{"formula": "tetragonal ordered Mg₀.₂Zn₀.₈Se", "sg": "I4̄, tetragonal", "xc": "DFT-r2SCAN", "volume [Å³/atom]": 23.4}
{"formula": "tetragonal Cu₂BeSiS₄", "sg": "I4̄2m, tetragonal", "xc": "Boltzmann equation in r2SCAN", "relative coherence contribution to the lattice thermal conductivity at 300 K (BTE, r2SCAN) [%]": 1.71, "lattice thermal conductivity anisotropy ratio κ_max/κ_min at 300 K (BTE, r2SCAN)": 1.14, "r2SCAN phonon thermal conductivity κ_ph in the direction of poorest heat conduction at 300 K [W m-1 K-1]": 9.20, "mean fractional phonon linewidth at T = 300 K from r²SCAN Boltzmann transport calculations [%]": 2.12, "κ_l,avg (300 K, phonon BTE, r2SCAN) [W m-1 K-1]": 10.03}
{"formula": "CuAlSnSe4", "sg": "I-4", "xc": "Boltzmann equation in r2SCAN+rVV10", "lattice thermal conductivity anisotropy ratio κ_max/κ_min at 300 K (BTE, r2SCAN)": 1.29, "minimum principal component of κ_ph(300 K) from the BTE at the r²SCAN level [W m-1 K-1]": 4.62, "mean phonon Γ/ω (r2SCAN+vdW, 300 K) [%]": 1.3, "κ_l,avg (300 K, phonon BTE, r2SCAN) [W m-1 K-1]": 5.07}
{"formula": "orthorhombic Ag₂CdGeS₄", "sg": "Pna2₁, orthorhombic", "xc": "AMSET without the carriers' screening of phonons (r2SCAN's bands fitted to HSE06's, with spin-orbit coupling)", "electron mobility at 600 K (AMSET) [cm2/V·s]": 81, "peak n-type thermoelectric power factor S²σ at 600 K from AMSET [μW/(cm K²)]": 3.9, "Seebeck coefficient calculated with AMSET at 600 K and an electron concentration of 10¹⁹ cm⁻³ [μV/K]": -191, "maximum figure of merit zT under electron doping at 600 K using an assumed lattice thermal conductivity": 0.20, "AMSET electron mobility along the second-best axis at 600 K [cm2/V·s]": 80, "1/τ_POP (electrons, pure crystal, 600 K) [per ps]": 94.5}
{"formula": "rhombohedral CdGaPS", "sg": "R3m, rhombohedral", "xc": "HSE06+D3", "theoretical energy band gap [eV]": 2.33}
{"formula": "tetragonal NiAsO₄", "sg": "I4₁md, tetragonal", "xc": "Boltzmann equation in the hybrid HSE06", "remark": "without scattering by spins", "lattice thermal conductivity anisotropy ratio κ_max/κ_min at 300 K (BTE, HSE06)": 2.91, "smallest principal value of the HSE06 BTE lattice thermal conductivity tensor at 300 K [W m-1 K-1]": 6.67, "Tr(κ_ph)/3 at 300 K at the HSE06 level [W m-1 K-1]": 10.92}
{"formula": "hexagonal ScMgSbTe", "sg": "P6₃mc, hexagonal", "xc": "r2SCAN+rVV10", "volume [Å³/atom]": 26.0}
{"formula": "hexagonal TmScIn", "sg": "P6₃/mmc, hexagonal", "xc": "DFT-r2SCAN", "formation energy from the elements [eV per atom]": -0.47}
{"formula": "Ba2La2MgTi3O12", "sg": "P1", "xc": "DFT-r2SCAN", "volumetric mass density [g/cc]": 6.04, "decomposition energy (negative if stable) [meV per atom]": 35, "cohesive energy of the solid [eV per atom]": 6.53}
{"formula": "BaMg2O3", "sg": "P-3m1", "xc": "DFT-r2SCAN", "formation energy from the elements [eV per atom]": -2.57}
{"formula": "RbY(TeO3)2", "sg": "Pnma", "xc": "DFT-r2SCAN", "bulk modulus B [GPa]": 27}
{"formula": "Mg2B", "sg": "P-3m1", "xc": "DFT-r2SCAN", "volumetric mass density [g/cc]": 2.09, "decomposition energy (negative if stable) [meV per atom]": 21, "cohesive energy of the solid [eV per atom]": 3.27, "electronic density of states at the Fermi level N(E_F) [per eV per atom]": 0.26}
{"formula": "tetragonal BaY₂ZnO₅", "sg": "I4/mcm, tetragonal", "xc": "DD-r2SCANH with spin-orbit coupling", "theoretical energy band gap [eV]": 5.84}
{"formula": "monoclinic Li₁₁TiSb₅", "sg": "Cm, monoclinic", "xc": "DFT-r2SCAN", "volumetric mass density [g/cc]": 3.51, "decomposition energy (negative if stable) [meV per atom]": 26, "cohesive energy of the solid [eV per atom]": 2.73}
{"formula": "rhombohedral CuGePS", "sg": "R3m, rhombohedral", "xc": "DFT-HSE06", "theoretical E_g^dir [eV]": 0.70}
{"formula": "(112̄1) hexagonal Sc₇P₃ surface", "sg": "P6₃mc, hexagonal", "xc": "DFT-r2SCAN", "specific surface energy [J/m2]": 1.39}
{"formula": "(101̄) monoclinic PbTe₃ surface", "sg": "P2₁/m, monoclinic", "xc": "r2SCAN+rVV10", "specific surface energy [J/m2]": 0.26}
{"formula": "monoclinic CaLaMnTaO₆", "sg": "Pc, monoclinic", "xc": "DFT-r2SCAN", "largest local moment [μB]": 4.14, "saturation magnetisation μ_0M_s [T]": 0.00, "E(lowest non-FM order) − E(FM) [meV per magnetic atom]": -8.7}
{"formula": "cubic Ca₃SbN", "sg": "Pm3̄m, cubic", "xc": "a photodiode's simulation (drift-diffusion, with HSE06's gap and AMSET on r2SCAN's bands)", "photodiode cut-off frequency [GHz]": 4.86, "bandwidth-efficiency product [GHz]": 4.86, "photodiode saturation current density [A/cm²]": 355.4, "QE (λ = 355 nm) [%]": 100}
{"formula": "Ge2Te3", "sg": "P-31m", "xc": "r2SCAN+U+rVV10", "formation energy from the elements [eV per atom]": -0.04}
{"formula": "monoclinic CrAsS₃", "sg": "C2/m, monoclinic", "case": "element: Cr", "xc": "r2SCAN+U+V (U and V by linear response)", "r2SCAN+U+V max. site moment [μB]": 3.06}
{"formula": "Ag2HgSiSe3S", "sg": "Pmn21", "xc": "r2SCAN+rVV10", "magnetization M [μB per atom]": 0.00}
{"formula": "ZrNi3Ga2", "sg": "P63/mmc", "xc": "DFT-r2SCAN", "width of the hyperbolic energy window [eV]": 0.00, "C* value in CIELAB colour space": 3, "CIE L*": 75.3, "color coordinate a*": 1, "b*": 2, "lowest plasma energy E_p over electric-field directions [eV]": 2.12}
{"formula": "orthorhombic lutetium tungstate", "xc": "r2SCANh, of the electrons alone, at long wavelengths", "n_max − n_min": 0.019, "index of refraction (n)": 1.631}